reaction Rh(EtCp)(chd)(g) + 14 H2O(g) → Rh(s) + C6H6(g) + 7 CO2(g) + 39/2 H2(g), chd: 1,3-cyclohexadiene / ωB97M(2) with measured sublimation enthalpies (remark: the same calculation in ωB97M-V missed its lab check) / ΔH_rxn(298 K) 5.74 eV
reaction 5 Ni(dmap)2(g) + 3 AlI3(g) → Ni5Al3(s) + 5 Hdmap(g) + 5 CH3N(CH3)CH2C(CH3)O(g) + 9/2 I2(g), Hdmap: 1-dimethylamino-2-propanol, dmap: 1-dimethylamino-2-propoxide / ωB97M-V with measured sublimation enthalpies and rev-vdW-DF2's formation energy of the solid (remark: this method missed its lab check) / ΔH_rxn(298 K) 4.19 eV
reaction Ni(Me-amd)2(g) → Ni(s) + 2 CH3CHNCH3(g) + 2 HCN(g) + H2(g), Me-amd: N,N'-dimethylacetamidinate / ωB97M-V with measured sublimation enthalpies (remark: this method missed its lab check) / ΔH_rxn(298 K) 1.89 eV
reaction MoCl4(g) + 6 Si2Cl6(g) → MoSi2(s) + 10 SiCl4(g) / ωB97M(2) with measured sublimation enthalpies and rev-vdW-DF2's formation energy of the solid (remark: the same calculation in ωB97M-V missed its lab check) / ΔH_rxn(298 K) -6.09 eV
the reaction 4 TiCpCl3(g) + 2 SiH4(g) → TiSi2(s) + 3 TiCl4(g) + 26/3 C2H2(g) + 8/3 CH4(g) / ωB97M-V with measured sublimation enthalpies and rev-vdW-DF2's formation energy of the solid (remark: this method missed its lab check) / ΔH_rxn(298 K) 16.36 eV
reaction Ru(Me-amd)2(CO)2(g) + 10/3 O3(g) → Ru(s) + 6 CO2(g) + 4 HCN(g) + 7 H2(g), Me-amd: N,N'-dimethylacetamidinate / CCSD(T) with measured sublimation enthalpies / ΔH_rxn(298 K) -21.27 eV
the reaction Cu(acac)2(g) + 2 AlH3(N(CH3)3)(g) → Cu(s) + 2 AlH2(acac)(g) + 2 N(CH3)3(g) + H2(g), acac: acetylacetonate / ωB97M(2) with measured sublimation enthalpies (remark: the same calculation in ωB97M-V missed its lab check) / ΔH_rxn(298 K) -3.20 eV
reaction Ir(acac)3(g) + 3/2 SiH4(g) → Ir(s) + 3/2 SiH3OC(CH3)(CHC(CH3)(O))(g) + 3 C2H4(g) + 3/2 CO2(g), acac: acetylacetonate / ωB97M(2) with measured sublimation enthalpies (remark: the same calculation in ωB97M-V missed its lab check) / ΔH_rxn(298 K) 0.82 eV
the reaction Rh(CH2CHCH2)3(g) + AlH(CH3)2(g) → RhAl(s) + 11/3 CH3CHCH2(g) / ωB97M-V with measured sublimation enthalpies and rev-vdW-DF2's formation energy of the solid (remark: this method missed its lab check) / ΔH_rxn(298 K) -4.44 eV
reaction RuCp2(g) + 3 Al(C2H5)3(g) → RuAl(s) + 2 AlCp(g) + 6 C2H4(g) + 3 C2H6(g) + 3/2 H2(g) / ωB97M-V with measured sublimation enthalpies and rev-vdW-DF2's formation energy of the solid (remark: this method missed its lab check) / ΔH_rxn(298 K) 3.14 eV
reaction 5 AlH3(N(CH3)3)(g) + Ni(CH2CHCH2)2(g) → NiAl3(s) + 2 AlH2(CH2CHCH2)(g) + 5 N(CH3)3(g) + 11/2 H2(g) / CCSD(T) with measured sublimation enthalpies and rev-vdW-DF2's formation energy of the solid / ΔH_rxn(298 K) 0.10 eV
net deposition reaction WF6 (g) + 3⁄2 CH3OH (g) -> W (s) + 3⁄2 CO (g) + 6 HF (g) / ωB97M(2) with measured sublimation enthalpies (remark: the same calculation in ωB97M-V missed its lab check) / ΔH_rxn(298 K) 3.68 eV
reaction 5 Ti(CH3CH(CH3)O)4(g) + 12 SiHCl3(g) -> Ti5Si3(s) + 9 SiCl4(g) + 20 CH3C(CH3)O(g) + 16 H2(g), per formula unit of Ti5Si3 / ωB97M-V with measured sublimation enthalpies and rev-vdW-DF2's formation energy of the solid (remark: this method missed its lab check) / ΔH_rxn(298 K) 23.81 eV
WCl5(g) + 9/2 SiH2I2(g) → WSi2(s) + 5/2 SiCl2(g) + 9 HI(g) / CCSD(T) with measured sublimation enthalpies and rev-vdW-DF2's formation energy of the solid / ΔH_rxn(298 K) 4.07 eV
reaction MoO2Cl2(g) + 4 CH3OH(g) → Mo(s) + 4 CO(g) + 5 H2(g) + 2 HCl(g) + 2 H2O(g) / ωB97M-V with measured sublimation enthalpies (remark: this method missed its lab check) / ΔH_rxn(298 K) 2.92 eV
reaction NiCp(NO)(g) + 2 SiH3N(CH3)2(g) → NiSi2(s) + CpH(g) + 2 CH3NCH2(g) + 7/2 H2(g) + NO(g) / CCSD(T) with measured sublimation enthalpies and rev-vdW-DF2's formation energy of the solid / ΔH_rxn(298 K) 1.94 eV